Simulation summary

compound  symmetry  case  method  remark  result  experiment
diamond (C)  -  substitutional Cl impurity, M_tot = 1 μ_B at q = +2, M_tot = 2 μ_B at q = +1  HISS  the spin is unsure; this method missed its lab check  (+2/+1) level relative to the valence band maximum 1.48 eV; (+2/+1) level's depth below the conduction band minimum 4.54 eV  -
monoclinic HfO2  -  H-S pair (H_i–S_O), O site, CN = 3 (Hf), d_avg = 2.08 Å, M = 0 μB (q = +1), 1 μB (q = 0)  HISS  one charge is never the lowest (negative U); this method missed its lab check  (+1/0) level relative to the valence band maximum 6.11 eV; (+1/0) level's depth below the conduction band minimum 0.46 eV  -
Si2CN4  No. 41  Er substituting for C  r²SCAN with HSE06 band edges  a charge may not be stable; the host's gap may be too narrow; this method missed its lab check; 4f levels left out  (+2/+1) level relative to the valence band maximum 1.68 eV; (+2/+1) level's depth below the conduction band minimum 4.09 eV; (+1/0) level relative to the valence band maximum 1.72 eV; (+1/0) level's depth below the conduction band minimum 4.05 eV  -
wurtzite AlN  P63mc  interstitial Al, net spin 0 μB at charge +1 and 1 μB at charge 0  DFT (r2SCAN)  this method missed its lab check  (+1/0) level relative to the valence band maximum 4.46 eV; (+1/0) level's depth below the conduction band minimum 0.44 eV  -
β-Si3N4  P63/m  Al on Si's site next to Al on Si's site, in its lowest form at each charge  DFT (r2SCAN)  one charge would lose its carrier to a band; not checked against measurements  (0/−1) level relative to the valence band maximum -0.33 eV; pressure coefficient of the energy separation from the VBM up to the (0/-1) level 15 meV/GPa; d[E_C − ε(0/-1)]/dP 0 meV/GPa  -
4H-SiC  -  vacancy-Al pair (Vac_C–Al_Si), at the hexagonal C site and the quasi-cubic Si site, total magnetic moment 0 μB (charge +1) and 1 μB (charge 0), metastable state of charge +1  DFT (r2SCAN)  this method missed its lab check  (+1/0) level relative to the valence band maximum 1.52 eV; (+1/0) level's depth below the conduction band minimum 1.09 eV  -
3R-MoS2  -  Li substituting for Mo  hybrid DFT (HSE06)  a charge may not be stable  (−2/−3) level relative to the valence band maximum 1.23 eV; (−2/−3) level's depth below the conduction band minimum 0.07 eV  -
bixbyite Y2O3  -  N substituting for O, spin state with total moment 1 μB for defect charge +4 and 2 μB for defect charge +3, metastable form of the defect at charge +3  hybrid DFT (HSE06)  it has rearranged away from the named sites; one charge is never the lowest (negative U)  (+4/+3) level relative to the valence band maximum 2.88 eV; (+4/+3) level's depth below the conduction band minimum 2.77 eV  -
YAl3N4  No. 8  Pt substituting for Al, ordered compound, not a random alloy, Wyckoff site 2a, 4 × N at d_avg = 1.95 Å  r²SCAN with HSE06 band edges  spin-orbit coupling matters here, and is left out; less sure for a partly filled d or f shell; a charge may not be stable; the host's gap may be too narrow  (−1/−2) level relative to the valence band maximum 2.62 eV; (−1/−2) level's depth below the conduction band minimum 1.09 eV; (−2/−3) level relative to the valence band maximum 2.78 eV; (−2/−3) level's depth below the conduction band minimum 0.93 eV  -
cobalt interstitial in amorphous AlN  -  mean of per-cell minimum-energy sites  HSE06 on r²SCAN geometries  not checked against measurements; a learned potential made the glass  (+2/+1) level relative to the valence band maximum 1.04 eV; (+1/0) level relative to the valence band maximum 2.46 eV; (0/−1) level relative to the valence band maximum 2.80 eV  -
GaAs  -  Mo substituting for Ga, M_tot = 1 μ_B at q = 0, M_tot = 0 μ_B at q = -1  DD-r²SCAN  the spin is unsure  (0/−1) level relative to the valence band maximum 1.25 eV; (0/−1) level's depth below the conduction band minimum 0.09 eV  GaAs (F-43m): defect level below the conduction band 0.806 eV (for Mo, acceptor, substitutional, Ga site uncertain, luminescence)
ZnO  -  vacancy-Ag pair (Vac_Zn–Ag_Zn), M_tot = 1 μ_B at q = -2, M_tot = 0 μ_B at q = -3  DD-r²SCAN  the pair isn't bound at some charges  (−2/−3) level relative to the valence band maximum 2.73 eV; (−2/−3) level's depth below the conduction band minimum 0.62 eV  -